Computed values

r2SCAN shifted to the HSE06 gap run on indium niobium fluoride InNbF₅ (space group Imma) finished: refractive index na at 589 nm = 1.67, n (E ∥ b, λ = 589 nm) = 1.69, real part of the refractive index for E ∥ c at 589 nm = 1.64
r2SCAN meta-GGA run on Zr3VPt12 (space group P4/mmm) finished: density of states at the Fermi level with spin-orbit coupling = 0.30 per eV per atom, cohesive energy including spin-orbit coupling = 6.12 eV/atom
r2SCAN meta-GGA run on Y₂WCoSi₂C (space group Cm) finished: C_abs/V of a small sphere in water (400–700 nm) = 13 μm²/μm³, C_abs/V of a small sphere in water (700–1350 nm) = 5.2 μm²/μm³
HSE06 hybrid DFT run on VTe3 (space group P21/m) finished: calculated energy gap = 0.00 eV